low-density a-InGaZnO4 (ρ = 5.53 g/cm³), O atom (bonded to 1 Ga and 2 Zn; 2.87 Å from the defect) at an O vacancy holding one H (charge -1; as H on metal; the missing O was bonded to 2 In and 1 Ga; nearest metals Ga at 2.0 Å, In at 2.6 Å, In at 2.9 Å, Ga at 2.9 Å and Zn at 3.3 Å) / r²SCAN (remark: not checked against measurements; a learned potential made the glass; metals trap two of the electrons, and in HSE06 such forms are almost never as stable as charge +1; without the cell's charged background, about 0.2 eV higher per unit of positive charge; with the core hole its sign may differ) / initial-state O 1s binding-energy shift (relative to its element's mean in the defect-free film): -0.12 eV / initial-state O 1s binding-energy shift (relative to the same atom without the defect): 0.00 eV
amorphous 4:2:3 indium-gallium-zinc oxide, O atom (bonded to 1 In and 2 Zn; to 1 In, 1 Ga and 2 Zn without the defect; 1.54 Å from the defect) at interstitial H (charge -1; as a hydroxyl; nearest metals Zn at 2.3 Å, Ga at 2.3 Å, Zn at 2.6 Å, Zn at 2.7 Å and In at 2.7 Å) / r²SCAN (remark: not checked against measurements; a learned potential made the glass; metals trap two of the electrons, and in HSE06 such forms are almost never as stable as charge +1; without the cell's charged background, about 0.2 eV higher per unit of positive charge; with the core hole its sign may differ) / initial-state O 1s binding-energy shift (relative to its element's mean in the defect-free film): -0.48 eV / initial-state O 1s binding-energy shift (relative to the same atom without the defect): -0.84 eV
amorphous 1:1:2 indium-gallium-zinc oxide, O atom (bonded to 2 In and 1 Ga; 3.54 Å from the defect) at interstitial H (charge -1; as a hydroxyl; nearest metals Ga at 2.4 Å, In at 2.7 Å, In at 2.8 Å, Zn at 3.0 Å and In at 3.0 Å) / r²SCAN (remark: not checked against measurements; a learned potential made the glass; it may ionize in a larger cell; metals trap two of the electrons, and in HSE06 such forms are almost never as stable as charge +1; includes a lasting rearrangement of the glass; without the cell's charged background, about 0.2 eV higher per unit of positive charge; with the core hole its sign may differ) / initial-state O 1s binding-energy shift (relative to its element's mean in the defect-free film): 0.00 eV / initial-state O 1s binding-energy shift (relative to the same atom without the defect): -0.11 eV
amorphous 3:1:1 indium-gallium-zinc oxide, O atom (bonded to 1 In, 1 Ga and 1 Zn; 3.39 Å from the defect) at an O vacancy (charge +2; the missing O was bonded to 1 In and 3 Zn; nearest metals Zn at 2.2 Å, Zn at 2.6 Å, In at 2.7 Å, Zn at 2.7 Å and Zn at 3.3 Å) / r²SCAN (remark: not checked against measurements; a learned potential made the glass; without the cell's charged background, about 0.2 eV higher per unit of positive charge; with the core hole its sign may differ) / initial-state O 1s binding-energy shift (relative to its element's mean in the defect-free film): 0.49 eV / initial-state O 1s binding-energy shift (relative to the same atom without the defect): 0.26 eV
amorphous In-Ga-Zn oxide (In:Ga:Zn = 10:1:1), O atom (bonded to 4 In; 3.29 Å from the defect) at an O vacancy holding one H (charge -1; as H on metal; the missing O was bonded to 3 In and 1 Zn; nearest metals In at 1.7 Å, In at 2.0 Å, In at 2.3 Å, In at 3.5 Å and In at 3.9 Å) / r²SCAN (remark: not checked against measurements; a learned potential made the glass; it may ionize in a larger cell; metals trap two of the electrons, and in HSE06 such forms are almost never as stable as charge +1; without the cell's charged background, about 0.2 eV higher per unit of positive charge; with the core hole its sign may differ) / initial-state O 1s binding-energy shift (relative to its element's mean in the defect-free film): -0.12 eV / initial-state O 1s binding-energy shift (relative to the same atom without the defect): -0.10 eV
amorphous In-Ga-Zn oxide (In:Ga:Zn = 2:2:1), O atom (bonded to 3 In and 1 Ga; 2.67 Å from the defect) at interstitial H (charge -1; as H on metal; nearest metals In at 1.8 Å, In at 2.1 Å, Ga at 3.3 Å, Zn at 3.4 Å and In at 3.6 Å) / r²SCAN (remark: not checked against measurements; a learned potential made the glass; usually not the lowest form at this charge; without the cell's charged background, about 0.2 eV higher per unit of positive charge; with the core hole its sign may differ) / initial-state O 1s binding-energy shift (relative to its element's mean in the defect-free film): -0.51 eV / initial-state O 1s binding-energy shift (relative to the same atom without the defect): -0.59 eV
amorphous 3:2:1 indium-gallium-zinc oxide, O atom (bonded to 2 Ga and 1 Zn; 3.88 Å from the defect) at an O vacancy holding one H (charge -1; as H on metal; the missing O was bonded to 2 In and 2 Ga; nearest metals In at 2.0 Å, In at 2.3 Å, Ga at 2.3 Å, Ga at 2.3 Å and In at 2.9 Å) / r²SCAN (remark: not checked against measurements; a learned potential made the glass; it may ionize in a larger cell; metals trap two of the electrons, and in HSE06 such forms are almost never as stable as charge +1; without the cell's charged background, about 0.2 eV higher per unit of positive charge; with the core hole its sign may differ) / initial-state O 1s binding-energy shift (relative to its element's mean in the defect-free film): 0.42 eV / initial-state O 1s binding-energy shift (relative to the same atom without the defect): 0.10 eV
amorphous In-Ga-O with In:Ga = 1:2, O atom (bonded to 1 In and 2 Ga; 2.90 Å from the defect) at an O vacancy (charge 0; the missing O was bonded to 2 In and 2 Ga; nearest metals Ga at 1.8 Å, In at 1.8 Å, Ga at 2.2 Å, In at 2.8 Å and Ga at 3.5 Å) / r²SCAN (remark: not checked against measurements; a learned potential made the glass; includes a lasting rearrangement of the glass; with the core hole its sign may differ) / initial-state O 1s binding-energy shift (relative to its element's mean in the defect-free film): -0.02 eV / initial-state O 1s binding-energy shift (relative to the same atom without the defect): 0.39 eV
amorphous In-Ga-Zn oxide (In:Ga:Zn = 4:1:1), O atom (bonded to 3 In; 3.14 Å from the defect) at interstitial H (charge -1; as H on metal; nearest metals Zn at 1.6 Å, In at 1.8 Å, In at 3.0 Å, Ga at 3.2 Å and In at 3.2 Å) / r²SCAN (remark: not checked against measurements; a learned potential made the glass; usually not the lowest form at this charge; without the cell's charged background, about 0.2 eV higher per unit of positive charge; with the core hole its sign may differ) / initial-state O 1s binding-energy shift (relative to its element's mean in the defect-free film): -0.44 eV / initial-state O 1s binding-energy shift (relative to the same atom without the defect): -0.03 eV
amorphous 1:4:1 indium-gallium-zinc oxide, O atom (bonded to 1 In, 1 Ga and 1 Zn; 3.61 Å from the defect) at interstitial H (charge +1; as a hydroxyl; nearest metals In at 2.5 Å, In at 2.7 Å, Ga at 3.0 Å, In at 3.2 Å and In at 3.3 Å) / r²SCAN (remark: not checked against measurements; a learned potential made the glass; without the cell's charged background, about 0.2 eV higher per unit of positive charge; with the core hole its sign may differ) / initial-state O 1s binding-energy shift (relative to its element's mean in the defect-free film): 0.23 eV / initial-state O 1s binding-energy shift (relative to the same atom without the defect): 0.51 eV
amorphous form of In2O3, O atom (bonded to 4 In; to 3 In without the defect; 2.72 Å from the defect) at an O vacancy holding one H (charge -1; as H on metal; the missing O was bonded to 3 In; nearest metals In at 1.4 Å, In at 1.9 Å, In at 2.3 Å, In at 3.1 Å and In at 3.8 Å) / r²SCAN (remark: not checked against measurements; a learned potential made the glass; metals trap two of the electrons, and in HSE06 such forms are almost never as stable as charge +1; without the cell's charged background, about 0.2 eV higher per unit of positive charge; with the core hole its sign may differ) / initial-state O 1s binding-energy shift (relative to its element's mean in the defect-free film): -0.27 eV / initial-state O 1s binding-energy shift (relative to the same atom without the defect): 0.15 eV
amorphous In-Ga-Zn oxide (In:Ga:Zn = 1:3:6), O atom (bonded to 1 In and 3 Zn; 3.22 Å from the defect) at an O vacancy holding one H (charge -1; as H on metal; the missing O was bonded to 1 In, 1 Ga and 1 Zn; nearest metals Ga at 2.1 Å, Zn at 2.3 Å, Zn at 3.1 Å, In at 3.4 Å and Zn at 3.5 Å) / r²SCAN (remark: not checked against measurements; a learned potential made the glass; it may ionize in a larger cell; metals trap two of the electrons, and in HSE06 such forms are almost never as stable as charge +1; without the cell's charged background, about 0.2 eV higher per unit of positive charge; with the core hole its sign may differ) / initial-state O 1s binding-energy shift (relative to its element's mean in the defect-free film): -0.28 eV / initial-state O 1s binding-energy shift (relative to the same atom without the defect): -0.23 eV
amorphous form of Ga2O3, O atom (bonded to 3 Ga; 2.96 Å from the defect) (the higher in shift of 2 such) at an O vacancy (charge 0; the missing O was bonded to 3 Ga; nearest metals Ga at 1.2 Å, Ga at 1.9 Å, Ga at 2.5 Å, Ga at 3.3 Å and Ga at 3.4 Å) / r²SCAN (remark: not checked against measurements; a learned potential made the glass; includes a lasting rearrangement of the glass; with the core hole its sign may differ) / initial-state O 1s binding-energy shift (relative to its element's mean in the defect-free film): 0.44 eV / initial-state O 1s binding-energy shift (relative to the same atom without the defect): -0.08 eV
amorphous In-Ga-O with In:Ga = 1:1, O atom (bonded to 3 Ga; 3.86 Å from the defect) at interstitial H (charge +1; as a hydroxyl; nearest metals Ga at 2.5 Å, Ga at 2.7 Å, In at 2.7 Å, In at 2.7 Å and Ga at 2.8 Å) / r²SCAN (remark: not checked against measurements; a learned potential made the glass; without the cell's charged background, about 0.2 eV higher per unit of positive charge; with the core hole its sign may differ) / initial-state O 1s binding-energy shift (relative to its element's mean in the defect-free film): 0.54 eV / initial-state O 1s binding-energy shift (relative to the same atom without the defect): 0.06 eV